DFT results

* B3InNP3 [Pm], at 9 GPa: LAK density of electronic states g(E) within roughly 0.2 eV on either side of the Fermi level 0.173 states/eV per atom
* Co5NiCu4 [P3m1]: DFT (r2SCAN) density of electronic states g(E) within roughly 0.2 eV on either side of the Fermi level 0.712 states/eV per atom, DOS spin polarization near E_F -60.29 %, maximum local spin moment 1.951 μB
* BaNi3 [R-3m], +3% biaxial strain in the (0001) plane, other dimensions held: TM density of electronic states g(E) within roughly 0.2 eV on either side of the Fermi level 1.024 states/eV per atom, mean magnitude of the group velocity on the Fermi surface 2.609 10⁵ m/s
* LaAgS [P4/nmm]: DFT (PBEsol) density of electronic states g(E) within roughly 0.2 eV on either side of the Fermi level 0.178 states/eV per atom
* Sr2PtGe (strontium platinum germanide) [R3m]: optB88-vdW density of electronic states g(E) within roughly 0.2 eV on either side of the Fermi level 0.715 states/eV per atom
* CeBiTe (cerium bismuth telluride) [P4/nmm], with the lattice vectors of LaBiTe: DFT (r2SCAN) density of electronic states g(E) within roughly 0.2 eV on either side of the Fermi level 1.760 states/eV per atom, DOS spin polarization near E_F 97.25 %, maximum local spin moment 0.963 μB
* LaBi [P4/mmm], on the lattice of LaSb: PBEsol+D3 density of electronic states g(E) within roughly 0.2 eV on either side of the Fermi level 0.466 states/eV per atom
* Co2Ga2Ge (cobalt gallium germanide) [P-3m1], (0001) plane strained biaxially by -2%: DFT (r2SCAN) density of electronic states g(E) within roughly 0.2 eV on either side of the Fermi level 0.583 states/eV per atom, avg. in-plane stress (+ = tension) -7.110 GPa
* Ni2AuZn intermetallic [P4/mmm], at 2.5 GPa: HISS (remark: doubtful: the cell isn't fully relaxed) density of electronic states g(E) within roughly 0.2 eV on either side of the Fermi level 0.249 states/eV per atom, DOS spin polarization near E_F -11.08 %, maximum local spin moment 0.998 μB
* Mo2IrAg2Pt3 intermetallic [Pmm2], ε_[001] = -2%, uniaxial: DFT (r2SCAN) density of electronic states g(E) within roughly 0.2 eV on either side of the Fermi level 0.876 states/eV per atom, strain energy per atom 4.687 meV per atom, uniaxial normal stress (compression negative) -5.091 GPa
* Ti2Ta5 [R-3m], +1% uniaxial strain along [11-20]: DFT (r2SCAN) density of electronic states g(E) within roughly 0.2 eV on either side of the Fermi level 1.591 states/eV per atom, strain energy per atom 0.606 meV per atom, uniaxial normal stress (compression negative) 1.178 GPa
* IrSn2 intermetallic [Fm-3m], (001) plane strained biaxially by -0.8%: HSEsol density of electronic states g(E) within roughly 0.2 eV on either side of the Fermi level 0.350 states/eV per atom, mean magnitude of the group velocity on the Fermi surface 8.856 10⁵ m/s
* Nb2MoCrN4 (niobium molybdenum chromium nitride) [P-6m2]: DFT (r2SCAN) density of electronic states g(E) within roughly 0.2 eV on either side of the Fermi level 0.453 states/eV per atom
* CaPd2Sn2 [I4/mmm]: hybrid DFT (HSE06) density of electronic states g(E) within roughly 0.2 eV on either side of the Fermi level 0.421 states/eV per atom
* Mg4TaAg5 [P4/mmm]: N12-SX density of electronic states g(E) within roughly 0.2 eV on either side of the Fermi level 0.299 states/eV per atom
* MnP-type PRu: TPSS density of electronic states g(E) within roughly 0.2 eV on either side of the Fermi level 0.546 states/eV per atom
* Cu2Se3 (copper selenide) [Cmcm]: vdW-DF-cx density of electronic states g(E) within roughly 0.2 eV on either side of the Fermi level 0.507 states/eV per atom
* AuBr3 (gold bromide) [R-3m]: DFT (r2SCAN) density of electronic states g(E) within roughly 0.2 eV on either side of the Fermi level 0.395 states/eV per atom, mean magnitude of the group velocity on the Fermi surface 2.284 10⁵ m/s
* Cu4LiAl intermetallic [C2/m], ε_[001] = +1%, uniaxial: HISS (remark: doubtful: it relaxed to a cell whose proportions differ from the given one's by over 8%) density of electronic states g(E) within roughly 0.2 eV on either side of the Fermi level 0.224 states/eV per atom, strain energy per atom 0.335 meV per atom, uniaxial normal stress (compression negative) 0.695 GPa
* Cr3Ge [Pm-3n]: SCAN density of electronic states g(E) within roughly 0.2 eV on either side of the Fermi level 0.714 states/eV per atom
* SmPt2Zn2 intermetallic [P4/mmm], biaxially strained by +1.6% in the (110) plane, cell otherwise fixed: hybrid DFT (HSE06) density of electronic states g(E) within roughly 0.2 eV on either side of the Fermi level 0.712 states/eV per atom, DOS spin polarization near E_F 56.70 %
* La4Co2ZnCd2 intermetallic [Pm]: vdW-DF3-opt2 density of electronic states g(E) within roughly 0.2 eV on either side of the Fermi level 0.827 states/eV per atom
* CrPt4Ni3 intermetallic [I4/mmm], ε_[001] = -1.2%, uniaxial: DFT (PBEsol) density of electronic states g(E) within roughly 0.2 eV on either side of the Fermi level 1.431 states/eV per atom, DOS spin polarization near E_F -0.28 %, maximum local spin moment 2.101 μB, magnetocrystalline anisotropy energy (MAE, easy axis positive) -0.293 meV per atom, uniaxial magnetocrystalline anisotropy constant K_u (positive for easy axis) -3.631 MJ/m³, orbital magnetic moment μ_L of the most magnetic species 0.075 μB
* VMo6Cr intermetallic [Cmmm]: HISS density of electronic states g(E) within roughly 0.2 eV on either side of the Fermi level 0.460 states/eV per atom